Computed values

Compound  Symmetry  System  Method  Remark  Result
scandium trialuminide  Pm-3m  O trapped at a vacancy of Sc, O coordinated by 3 Al, vacancy formation energy included, O from H2O releasing H2, removed Sc referenced to elemental Sc  PBEsol on rescaled r2SCAN geometries  not checked against measurements  heat of solution without zero-point correction 2.00 eV; dissolution energy with r2SCAN zero-point correction 1.79 eV
tantalum(III) nitride  P-6m2  interstitial boron, most stable site, B taken from α-rhombohedral B  RPBE on rescaled r2SCAN geometries  not checked against measurements  heat of solution without zero-point correction 5.02 eV
Ti2N  P42/mnm  Sn on N's site, rich limits set by the pure elements or spontaneous vacancies, ignoring other compounds  optB86b-vdW on r2SCAN geometries  not checked against measurements  heat of solution of bulk tin at the Ti-rich limit 5.26 eV; heat of solution of bulk tin at the N-rich limit 9.61 eV
added Na atom in a-InGaZnO4  -  in charge state +1, EF = (E_VBM + E_CBM)/2, averaged over the most favourable site per cell  DFT-r2SCAN  not checked against measurements; a learned potential made the glass  dissolution energy relative to bulk Na -2.79 eV; solution energy (atomic Na reference) -3.87 eV
added Ag atom in a-Ti42C17N41  -  largest-void insertion with ionic relaxation, mean of the per-site values  PBEsol on r2SCAN geometries  not checked against measurements; a learned potential made the glass; the glass settled further at some sites  dissolution energy relative to bulk Ag 1.25 eV
non-crystalline SiC hydrogenated to 42 at.% H (cell formula Si40C44H60)  -  one NO molecule, lowest-energy site in one cell, centered 2.11 Å from the nearest atom of the pristine glass, shortest contact N–H 1.88 Å  r2SCAN+rVV10  not checked against measurements; the glass is a bond-switching model; the search can miss sites where the gas takes an electron or reacts  dissolution energy (referenced to the free gas, negative if favorable) -0.27 eV; ZPE term in the dissolution energy 0.03 eV
added Ru atom in a-Zr2Al2O7  -  in the 0 charge state, mean over the most stable site of each cell  DD-PBE0 on r2SCAN geometries  not checked against measurements; a learned potential made the glass  solution energy (atomic Ru reference) -2.32 eV
one excess Zn atom in amorphous Si-rich silicon nitride (SiN) hydrogenated to 13 at.% H  -  in the 0 charge state, mean over the most stable site of each cell  PBEsol on r2SCAN geometries  not checked against measurements; the glass is a bond-switching model  dissolution energy relative to bulk Zn 1.05 eV; solution energy (atomic Zn reference) -0.53 eV
nickel  Fm-3m  Cl trapped at a vacancy, ferromagnetic host, chlorine adjacent to 12 nickel atoms, counting the energy to form the vacancy, supplied by HCl giving off H2  r2SCAN on rescaled RPBE geometries  not checked against measurements; this functional tends to overestimate metals' moments  heat of solution without zero-point correction 3.37 eV; solution energy including RPBE zero-point energy 3.34 eV
Ti2CN  I41/amd  interstitial ruthenium, atomically ordered alloy  DFT-r2SCAN  not checked against measurements  dissolution energy of Ru, referenced to bulk Ru 8.89 eV
amorphous Al2SiO5  -  one He atom, at one cell's lowest site, centred 2.5 Å from the nearest atom of the undisturbed glass, closest contact He to O 2.65 Å  r2SCAN on r2SCAN+rVV10 geometries  not checked against measurements; a learned potential made the glass; bonds of the glass change; counted from a lower form of the glass  dissolution energy (referenced to the free gas, negative if favorable) 0.11 eV
nickel monoaluminide  Pm-3m  interstitial carbon, most stable position, C coordination: 2 Ni + 4 Al, C precursor: CH4, by-product: H2  DFT-r2SCAN  not checked against measurements  heat of solution without zero-point correction 4.47 eV; zero-point-corrected energy of solution ΔE_sol 3.92 eV
trinickel silicide  Pm-3m  N trapped at a vacancy of Si, N coordinated by 1 Si and 4 Ni, vacancy formation energy included, N from NH3 releasing H2, removed Si referenced to elemental Si  PBEsol on rescaled r2SCAN geometries  not checked against measurements  heat of solution without zero-point correction 5.95 eV; dissolution energy with r2SCAN zero-point correction 5.54 eV
added In atom in a-Ta2O5  -  in charge state +3, EF = (E_VBM + E_CBM)/2, averaged over the most favourable site per cell  DFT-r2SCAN  not checked against measurements; a learned potential made the glass  dissolution energy relative to bulk In -1.56 eV; solution energy (atomic In reference) -3.96 eV
TiSi2  Fddd  B trapped at a vacancy of Ti, B next to 4 Si and 2 Ti, including the vacancy's formation, B taken from B2H6 with release of H2, removed Ti referred to the pure element  PBEsol on rescaled r2SCAN geometries  not checked against measurements  heat of solution without zero-point correction 4.61 eV; dissolution energy with r2SCAN zero-point correction 4.28 eV
added Be atom in a-SiO2  -  in the 0 charge state, mean over the most stable site of each cell  DD-PBE0 on r2SCAN geometries  not checked against measurements; a learned potential made the glass  solution energy (atomic Be reference) -3.29 eV